First-principles data

gaseous NiCl2(C2H4), name: dichloro(ethylene)nickel
functional: r2SCAN-D4//ωB97X-D3(BJ)
remark: the singlet is spin-contaminated, so the true gap may differ much
electronic energy of the singlet relative to the triplet: 0.21 eV

gaseous RuI(CO)⁻, triplet, anion of: carbonyliodoruthenium
functional: B2GP-PLYP-D3(BJ)//ωB97X-D3(BJ)
remark: the singlet is spin-contaminated, so the true gap is probably about twice this
electronic energy of the singlet relative to the triplet: 0.32 eV

gaseous Si(NH3), name: amminesilicon
functional: ωB97M-V//ωB97X-D3(BJ)
remark: the singlet is spin-contaminated, so the true gap is probably about twice this
electronic energy of the singlet relative to the triplet: 0.33 eV

gaseous OsMe2, name: dimethylosmium
functional: r2SCAN-D4//ωB97X-D3(BJ)
remark: the singlet is spin-contaminated, so the true gap is probably about twice this
electronic energy of the singlet relative to the triplet: 0.35 eV

gaseous SnEt⁻, triplet, anion of: ethyltin
functional: ωB97M-V//ωB97X-D3(BJ)
remark: the singlet is spin-contaminated, so the true gap is probably about twice this
electronic energy of the singlet relative to the triplet: 0.17 eV

gaseous SiN⁺, triplet, cation of: silicon mononitride
functional: r2SCAN-D4//ωB97X-D3(BJ)
remark: the singlet is spin-contaminated, so the true gap is probably about twice this
electronic energy of the singlet relative to the triplet: 0.35 eV

gaseous TaClBr⁺, triplet, cation of: bromochlorotantalum
functional: B2GP-PLYP-D3(BJ)//ωB97X-D3(BJ)
remark: the singlet is spin-contaminated, so the true gap is probably about twice this
electronic energy of the singlet relative to the triplet: 0.18 eV

gaseous RuF2(OH)⁺, triplet, cation of: difluoro(hydroxo)ruthenium
functional: r2SCAN-D4//ωB97X-D3(BJ)
remark: the singlet is spin-contaminated, so the true gap is probably about twice this
electronic energy of the singlet relative to the triplet: 0.27 eV

gaseous WCl5(OH2)⁻, triplet, anion of: aquapentachlorotungsten
functional: ωB97M-V//ωB97X-D3(BJ)
remark: the singlet is spin-contaminated, so the true gap is probably about twice this
electronic energy of the singlet relative to the triplet: 0.33 eV

gaseous RhMeF2, name: difluoro(methyl)rhodium
functional: PBE0-D3(BJ)//ωB97X-D3(BJ)
remark: the singlet is spin-contaminated, so the true gap is probably about twice this
electronic energy of the singlet relative to the triplet: 0.35 eV

gaseous GeN⁺, triplet, cation of: germanium mononitride
functional: B2GP-PLYP-D3(BJ)//ωB97X-D3(BJ)
remark: the singlet is spin-contaminated, so the true gap is probably about twice this
electronic energy of the singlet relative to the triplet: 0.53 eV

gaseous W(CO)(NO)⁺, triplet, cation of: carbonyl(nitrosyl)tungsten
functional: B2GP-PLYP-D3(BJ)//ωB97X-D3(BJ)
remark: the singlet is spin-contaminated, so the true gap is probably about twice this; a ground state's spin is unsure
electronic energy of the singlet relative to the triplet: -0.35 eV

gaseous ZrCpF, name: (cyclopentadienyl)fluorozirconium
functional: r2SCAN-D4//ωB97X-D3(BJ)
remark: the singlet is spin-contaminated, so the true gap is probably about twice this
electronic energy of the singlet relative to the triplet: 0.14 eV

gaseous RhCp(CNMe), name: (cyclopentadienyl)(methyl isocyanide)rhodium
functional: ωB97M-V//ωB97X-D3(BJ)
remark: the singlet is spin-contaminated, so the true gap may differ much; a ground state's spin is unsure
electronic energy of the singlet relative to the triplet: 0.05 eV

gaseous Co(SiCl3)(CO)2, name: dicarbonyl(trichlorosilyl)cobalt
functional: PBE0-D3(BJ)//ωB97X-D3(BJ)
remark: a ground state's spin is unsure
electronic energy of the singlet relative to the triplet: 0.01 eV

gaseous MoMe(CO)2⁺, triplet, cation of: dicarbonyl(methyl)molybdenum
functional: PBE0-D3(BJ)//ωB97X-D3(BJ)
remark: the singlet is spin-contaminated, so the true gap is probably about twice this
electronic energy of the singlet relative to the triplet: 0.30 eV

gaseous Sn(OEt)⁻, triplet, anion of: ethoxotin
functional: PBE0-D3(BJ)//ωB97X-D3(BJ)
remark: the singlet is spin-contaminated, so the true gap is probably about twice this
electronic energy of the singlet relative to the triplet: 0.21 eV

gaseous P(NH2), name: amidophosphorus
functional: ωB97M-V//ωB97X-D3(BJ)
remark: the singlet is spin-contaminated, so the true gap may differ much; a ground state's spin is unsure
electronic energy of the singlet relative to the triplet: -0.10 eV

gaseous VO(OMe)2⁻, triplet, anion of: dimethoxooxovanadium
functional: r2SCAN-D4//ωB97X-D3(BJ)
remark: the singlet is spin-contaminated, so the true gap may differ much
electronic energy of the singlet relative to the triplet: 0.10 eV

gaseous MoO(OEt)⁻, triplet, anion of: ethoxooxomolybdenum
functional: B2GP-PLYP-D3(BJ)//ωB97X-D3(BJ)
remark: the singlet is spin-contaminated, so the true gap is probably about twice this
electronic energy of the singlet relative to the triplet: 0.28 eV

gaseous PdOCl⁺, triplet, cation of: chlorooxopalladium
functional: PBE0-D3(BJ)//ωB97X-D3(BJ)
remark: the singlet is spin-contaminated, so the true gap may differ much
electronic energy of the singlet relative to the triplet: 0.22 eV

gaseous TiS, name: titanium monosulfide
functional: PBE0-D3(BJ)//ωB97X-D3(BJ)
remark: the singlet is spin-contaminated, so the true gap is probably about twice this
electronic energy of the singlet relative to the triplet: 0.47 eV

gaseous ZrCpMe, name: (cyclopentadienyl)(methyl)zirconium
functional: B2GP-PLYP-D3(BJ)//ωB97X-D3(BJ)
remark: the singlet is spin-contaminated, so the true gap is probably about twice this
electronic energy of the singlet relative to the triplet: 0.13 eV

gaseous IrOCl4⁻, triplet, anion of: tetrachlorooxoiridium
functional: B2GP-PLYP-D3(BJ)//ωB97X-D3(BJ)
remark: the singlet is spin-contaminated, so the true gap is probably about twice this
electronic energy of the singlet relative to the triplet: 0.24 eV

gaseous TiF2, name: titanium difluoride
functional: r2SCAN-D4//ωB97X-D3(BJ)
remark: the singlet is spin-contaminated, so the true gap is probably about twice this
electronic energy of the singlet relative to the triplet: 0.42 eV

gaseous TaCl(NH2)⁻, triplet, anion of: amidochlorotantalum
functional: ωB97M-V//ωB97X-D3(BJ)
remark: the singlet is spin-contaminated, so the true gap is probably about twice this; a ground state's spin is unsure
electronic energy of the singlet relative to the triplet: 0.32 eV

gaseous ZrClI, name: chloroiodozirconium
functional: ωB97M-V//ωB97X-D3(BJ)
remark: the singlet is spin-contaminated, so the true gap is probably about twice this
electronic energy of the singlet relative to the triplet: 0.09 eV

gaseous Te(OH)⁺, triplet, cation of: hydroxotellurium
functional: r2SCAN-D4//ωB97X-D3(BJ)
remark: the singlet is spin-contaminated, so the true gap is probably about twice this
electronic energy of the singlet relative to the triplet: 0.29 eV

gaseous NiH⁺, triplet, cation of: nickel monohydride
functional: ωB97M-V//ωB97X-D3(BJ)
remark: the singlet is spin-contaminated, so the true gap may differ much
electronic energy of the singlet relative to the triplet: 0.46 eV

gaseous WSF⁺, triplet, cation of: fluorosulfidotungsten
functional: B2GP-PLYP-D3(BJ)//ωB97X-D3(BJ)
remark: the singlet is spin-contaminated, so the true gap is probably about twice this; spin-contaminated
electronic energy of the singlet relative to the triplet: 0.15 eV

gaseous RuMeF2⁻, triplet, anion of: difluoro(methyl)ruthenium
functional: ωB97M-V//ωB97X-D3(BJ)
remark: the singlet is spin-contaminated, so the true gap is probably about twice this
electronic energy of the singlet relative to the triplet: 0.37 eV

gaseous MoOFCl, name: chlorofluorooxomolybdenum
functional: ωB97M-V//ωB97X-D3(BJ)
remark: the singlet is spin-contaminated, so the true gap is probably about twice this
electronic energy of the singlet relative to the triplet: 0.27 eV